Calculated properties

CoNi4Be8 (P2/m); r²SCAN, harmonic; top of the phonon spectrum by r2SCAN 604 cm⁻¹; lowest phonon among the waves that double the cell (negative if imaginary) by r2SCAN 58 cm⁻¹; ratio of the lowest phonon gap's upper edge to its lower (1 if there is no gap) by r2SCAN 1.03; harmonic heat capacity per volume at 298 K by r2SCAN 3.63 MJ/(m³·K)